Simulation summary

formula	symmetry	case	method	minimum direct gap from r²SCAN-based G₀W₀ [eV]	minimum direct gap minus fundamental gap from G0W0 on top of r2SCAN [eV]
TiBaN2	P4/nmm	start: r²SCAN	G0W0@r²SCAN	2.04	0.17
Rh2CaO4	Pnma	start: r²SCAN	G0W0@r²SCAN	2.26	0.02
HfH2Te	R3m	start: r²SCAN	G0W0@r²SCAN	1.44	0.47
InCa2PN4	P21	start: r²SCAN	G0W0@r²SCAN	3.20	0.02